Computed values

| formula | symmetry | functional | result |
|---|---|---|---|
| Al$_9$O$_{14}$NF$_2$ | P-1 | r²SCAN+rVV10 | volume 9.3 Å³/atom |
| Ta$_4$C$_3$ (10-17) | R3m | r2SCAN | surface energy 2.59 J/m2 |
| Sn$_2$In$_2$Sb$_3$ | R-3m | r2SCAN | spin polarisation of the current, negative for the minority spin 0.00 %; lowest plasma frequency of any direction 5.62 eV; highest plasma frequency of any direction 5.99 eV; resistivity times mean free path 15.4 10⁻¹⁶ Ω m²; resistivity times mean free path, along the best axis 14.8 10⁻¹⁶ Ω m²; resistivity times mean free path, along the worst axis 16.7 10⁻¹⁶ Ω m² |
| AlIn$_2$CuO$_5$ | P-6m2 | HSE06 | calculated band gap 1.97 eV |